First-principles data

Compound; Space group; Case; Theory; Remark; Result
Rh3GaSb; P4/nmm; neutral Rh vacancy, Rh-rich; r2SCAN; -; formation energy 0.9 eV
tetragonal PrNbRu2; P4/mmm; -; r2SCAN; "4f moments left out; the magnetic order is undecided"; "largest atomic moment 0.12 μB; magnetisation 0.04 T; size of the spin polarisation at Fermi level 22 %; lead of parallel spins over the best other order 2 meV per magnetic atom"
hexagonal Pd6Ge2Te; P-62m; -; RPBE; −0.33 eV on another face; adsorption energy of H by RPBE 0.00 eV
tetragonal Ni5Rh2Ga; P4/mmm; -; r2SCAN; -; "density 9.94 g/cm³; energy above competing phases 78 meV/atom; cohesive energy 4.75 eV/atom; states at Fermi level 0.95 per eV per atom"
tetragonal Cu2CdSnPo4; I-42m; -; r2SCAN+rVV10; -; "density 7.56 g/cm³; energy above competing phases 88 meV/atom; cohesive energy 2.88 eV/atom; states at Fermi level 0.06 per eV per atom"
triclinic Ca2PbSnSi2O10; P-1; -; r2SCAN; -; magnetic moment 0.0 μB per atom
trigonal PdTeS; P3m1; -; r2SCAN+rVV10; -; theoretical band gap 0.0 eV
orthorhombic KCuBeTiSe3S; Ama2; -; HSE06; -; theoretical band gap 2.4 eV